First-principles data

Task: estimate the LC-ωPBE-D3(BJ)/SMD//B3LYP-D4 result for the aqueous cleavage of the Si-C bond of SiF3-C≡CH (a cluster model of a low-k film, as made or after a plasma) by acid hydrolysis with H3O⁺ (3 further explicit waters, etchant at 1 mol/L, associative path) (remark: this method missed its lab check; the change with temperature is unreliable; probably too high, as the hydronium must stay beside the bond).
Answer: log10 of the reaction rate per bond in 1/s from the Eyring equation at 80 °C with 1 M etchant -7.6 and log10 of the reaction rate per bond in 1/s from the Eyring equation at 160 °C with 1 M etchant -5.7

Q: What does ωB97M-V/C-PCM//B3LYP-D4 give for the aqueous cleavage of the Si-H bond of SiH(CH3)2-H (a cluster model of hydrogen-rich SiC or SiCO) by F⁻ (3 further explicit waters, etchant at 1 mol/L, associative path) (remark: this method missed its lab check; the change with temperature is unreliable)?
A: The log10 of the reaction rate per bond in 1/s from the Eyring equation at 80 °C with 1 M etchant is -2.9.

Q: What does ωB97M-V/C-PCM//B3LYP-D4 give for the aqueous cleavage of the Si-C bond of Si(OH)-CH2 at a corner of the cage Si4(CH2)6, whose other corners bear H (a cluster model of SiC) by acid hydrolysis with H3O⁺ (3 further explicit waters, etchant at 1 mol/L, dissociative path) (remark: this method missed its lab check; the change with temperature is unreliable; probably too high, as the hydronium must stay beside the bond)?
A: The log10 of the reaction rate per bond in 1/s from the Eyring equation at 80 °C with 1 M etchant is -11.8 and the log10 of the reaction rate per bond in 1/s from the Eyring equation at 160 °C with 1 M etchant is -9.1.

Task: estimate the ωB97M-V/C-PCM//B3LYP-D4 result for the aqueous cleavage of the Hf-O bond of Hf(OH)3-OTi(OH)3 (a cluster model of doped or mixed HfO2) by acid hydrolysis with H3O⁺ (3 further explicit waters, etchant at 1 mol/L, hydrolysis) (remark: this method missed its lab check; the change with temperature is unreliable; the metal has fewer neighbors than in many solids, so may react far more easily than its film; the metal may hold too few waters; ωB97M-V's barriers on metals are below measured ones; forms with a further bridge, which can be much lower, were left out).
Answer: log10 of the reaction rate per bond in 1/s from the Eyring equation at 80 °C with 1 M etchant 2.5 and log10 of the reaction rate per bond in 1/s from the Eyring equation at 160 °C with 1 M etchant 4.2

Task: estimate the r²SCAN-D4/SMD//B3LYP-D4 result for the Si–O cleavage reaction SiF3–OSn(OH)3 + F⁻ in water (tin silicate cluster model) (3 further explicit waters, etchant at 1 mol/L, associative path) (remark: this method missed its lab check; the change with temperature is unreliable; the metal has fewer neighbors than in many solids, so may react far more easily than its film; the metal may hold too few waters; forms with a further bridge, which can be much lower, were left out).
Answer: log10 of the reaction rate per bond in 1/s from the Eyring equation at 80 °C with 1 M etchant 8.1

Task: estimate the PBE0-D3(BJ)/SMD//B3LYP-D4 result for In-O cleavage by HCl(aq) in a model of In silicate (cluster: [In(OH)3-OSi(OH)3]⁻) (3 further explicit waters, etchant at 1 mol/L, its parts already together, a path on which the metal first binds the new group) (remark: this method missed its lab check; the change with temperature is unreliable; the metal has fewer neighbors than in many solids, so may react far more easily than its film; the metal may hold too few waters; ωB97M-V's barriers on metals are below measured ones; forms with a further bridge, which can be much lower, were left out).
Answer: decadic logarithm of the Eyring–Polanyi rate per bond in s⁻¹ at 80 °C with the pre-formed etchant complex at 1 mol dm⁻³ 9.6

Q: What does r²SCAN-D4/SMD//B3LYP-D4 give for Si-O acid hydrolysis of Si(OH)3-OSi(NH2)3 (SiON cluster model) by H3O⁺(aq) (3 further explicit waters, etchant at 1 mol/L, associative path) (remark: this method missed its lab check; the change with temperature is unreliable)?
A: The log10 of the reaction rate per bond in 1/s from the Eyring equation at 80 °C with 1 M etchant is -1.3 and the log10 of the reaction rate per bond in 1/s from the Eyring equation at 160 °C with 1 M etchant is 1.5.

Q: What does ωB97M-V/C-PCM//B3LYP-D4 give for aqueous-phase Si–N bond breaking by H3PO4 in silicon nitride modeled by the Si(OH)3-NHSiH3 cluster (2 further explicit waters, etchant at 1 mol/L, associative path) (remark: this method missed its lab check; the change with temperature is unreliable; ωB97M-V's Si-N barriers are far below those from measured etch rates)?
A: The log10 of the reaction rate per bond in 1/s from the Eyring equation at 80 °C with 1 M etchant is 6.0 and the log10 of the reaction rate per bond in 1/s from the Eyring equation at 160 °C with 1 M etchant is 5.4.

Q: What does ωB97M-V/C-PCM//B3LYP-D4 give for the aqueous cleavage of the Ge-O bond of Ge(OH)3-OSiH3 (a cluster model of SiGe's oxide) by OH⁻ (no further explicit waters, etchant at 1 mol/L, associative path) (remark: this method missed its lab check; the change with temperature is unreliable; with so few waters the barrier may be far off)?
A: The log10 of the reaction rate per bond in 1/s from the Eyring equation at 80 °C with 1 M etchant is 7.6.

Q: What does ωB97M-V/SMD//B3LYP-D4 give for Si–Si bond rupture in aqueous medium with F⁻ as the etching species (silicon represented by the cluster SiH2F–SiH3) (3 further explicit waters, etchant at 1 mol/L, associative path) (remark: this method missed its lab check; the change with temperature is unreliable; rough, as its top isn't a saddle)?
A: The log10 of the reaction rate per bond in 1/s from the Eyring equation at 80 °C with 1 M etchant is 3.2.

Q: What does PBE0-D3(BJ)/SMD//B3LYP-D4 give for the oxidative attack of HO2⁻ on the Si–Si bond of the SiH(SiH3)2–SiH3 cluster model of Si in water (4 further explicit waters, etchant at 1 mol/L, multistep oxidation) (remark: this method missed its lab check; the change with temperature is unreliable)?
A: The log10 of the reaction rate per bond in 1/s from the Eyring equation at 80 °C with 1 M etchant is 4.7.

Q: What does ωB97M-V/C-PCM//B3LYP-D4 give for the aqueous cleavage of the Ti-O bond of Ti(OH)3-OTi(OH)3 (a cluster model of TiO2) by H2PO4⁻ (3 further explicit waters, etchant at 1 mol/L, a path on which the metal first binds the new group) (remark: this method missed its lab check; the change with temperature is unreliable; the metal has fewer neighbors than in many solids, so may react far more easily than its film; the metal may hold too few waters; ωB97M-V's barriers on metals are below measured ones; forms with a further bridge, which can be much lower, were left out)?
A: The log10 of the reaction rate per bond in 1/s from the Eyring equation at 80 °C with 1 M etchant is 4.0 and the log10 of the reaction rate per bond in 1/s from the Eyring equation at 160 °C with 1 M etchant is 5.6.

Task: estimate the ωB97M-V/C-PCM//B3LYP-D4 result for aqueous germanium–germanium bond oxidation in the GeH(GeH3)2–GeH3 cluster model of Ge with ClO⁻ as the oxidant (3 further explicit waters, etchant at 1 mol/L, one-step oxidation) (remark: this method missed its lab check; the change with temperature is unreliable; only the oxidant's O transfer was searched, and its Cl transfer may be much faster; ωB97M-V's barriers for Ge and SiGe are far above those from measured etch rates).
Answer: log10 of the reaction rate per bond in 1/s from the Eyring equation at 80 °C with 1 M etchant -6.2

Task: estimate the LC-ωPBE-D3(BJ)/SMD//B3LYP-D4 result for the aqueous cleavage of the Si-O bond of Si(OSiH3)(OH)2-OSiH3 (a cluster model of SiO2) by F⁻ (no further explicit waters, etchant at 1 mol/L, associative path) (remark: this method missed its lab check; the change with temperature is unreliable; with so few waters the barrier may be far off).
Answer: log10 of the reaction rate per bond in 1/s from the Eyring equation at 80 °C with 1 M etchant 6.0

Q: What does ωB97M-V/C-PCM//B3LYP-D4 give for the rupture of the Ge–N bond of GeF3-NHGe(OH)3 (a molecular model of the oxidised surface of germanium nitride) by the OH⁻ anion in water (3 further explicit waters, etchant at 1 mol/L, associative path) (remark: this method missed its lab check; the change with temperature is unreliable)?
A: The log10 of the reaction rate per bond in 1/s from the Eyring equation at 80 °C with 1 M etchant is 6.2.

Task: estimate the ωB97M-V/C-PCM//B3LYP-D4 result for aqueous-phase rupture of the Sn–O linkage by H3PO4 in a tin-oxo photoresist modeled as the cluster Sn(CH3)2(OH)-OSn(OH)2CH3 (3 further explicit waters, etchant at 1 mol/L, a path on which the metal first binds the new group) (remark: this method missed its lab check; the change with temperature is unreliable; rough, as its top isn't a saddle; the metal has fewer neighbors than in many solids, so may react far more easily than its film; the metal may hold too few waters; ωB97M-V's barriers on metals are below measured ones; forms with a further bridge, which can be much lower, were left out).
Answer: log10 of the reaction rate per bond in 1/s from the Eyring equation at 80 °C with 1 M etchant 7.3 and log10 of the reaction rate per bond in 1/s from the Eyring equation at 160 °C with 1 M etchant 8.2